DFT results

| crystal | space group | theory | absorption of a small sphere in water (400 to 700 nm) [μm²/μm³] | absorption of a small sphere in water (700 to 1350 nm) [μm²/μm³] |
|---|---|---|---|---|
| La6Sb3AsP2 | C2/m, no. 12 | r2SCAN+rVV10 | 11 | 5.3 |